DFT results

formula; case; theory; remark; result
midpoint configuration between AbC AcB and AbC BaC in antiparallel-stacked bilayer PtSe2; compressed along the stacking direction at 1 GPa, stacking written bottom first, anions in caps; rev-vdW-DF2; "not checked against measurements; sensitive to the choice of valence shells"; "energy (enthalpy) with respect to AbC AcB stacking 41.06 meV per unit cell; interlayer spacing d (between the facing atomic planes) 2.819 Å"
stack of two oppositely oriented ZrSe2 monolayers in the AbC CbA arrangement; compressed along the stacking direction at 1 GPa, stacking written bottom first, anions in caps; r2SCAN+rVV10; not checked against measurements; "energy (enthalpy) with respect to AbC AcB stacking 107.51 meV per unit cell; interlayer spacing d (between the facing atomic planes) 3.509 Å"
an antiparallel bilayer of HfSe2 in AbC CbA stacking; under a vertical pressure of 2 GPa, sites lettered from the bottom, anions in capitals; rev-vdW-DF2; "not checked against measurements; sensitive to the choice of valence shells"; "energy (enthalpy) with respect to AbC AcB stacking 140.93 meV per unit cell; interlayer spacing d (between the facing atomic planes) 3.367 Å"
midpoint configuration between AbC AcB and AbC BaC in antiparallel-stacked bilayer SnS2; compressed along the stacking direction at 2 GPa, stacking written bottom first, anions in caps; rev-vdW-DF2; "not checked against measurements; sensitive to the choice of valence shells"; "energy (enthalpy) with respect to AbC AcB stacking 39.38 meV per unit cell; interlayer spacing d (between the facing atomic planes) 2.793 Å"
midpoint configuration between AbC AcB and AbC BaC in antiparallel-stacked bilayer HfS2; compressed along the stacking direction at 8 GPa, stacking written bottom first, anions in caps; rev-vdW-DF2; "not checked against measurements; sensitive to the choice of valence shells"; "energy (enthalpy) with respect to AbC AcB stacking 54.37 meV per unit cell; interlayer spacing d (between the facing atomic planes) 2.563 Å"
stack of two oppositely oriented PtS2 monolayers in the AbC CbA arrangement; compressed along the stacking direction at 2 GPa, stacking written bottom first, anions in caps; rev-vdW-DF2; "not checked against measurements; sensitive to the choice of valence shells"; "energy (enthalpy) with respect to AbC AcB stacking 219.34 meV per unit cell; interlayer spacing d (between the facing atomic planes) 3.378 Å"
an antiparallel bilayer of SnSe2 with its upper layer shifted 5/12 of the cell's long diagonal from AbC CbA stacking; under a vertical pressure of 1 GPa, sites lettered from the bottom, anions in capitals, AbC AcB is at 1/3; r2SCAN+rVV10; not checked against measurements; "energy (enthalpy) with respect to AbC AcB stacking 17.13 meV per unit cell; interlayer spacing d (between the facing atomic planes) 2.999 Å; potential step (top vacuum minus bottom vacuum) 20.2 mV"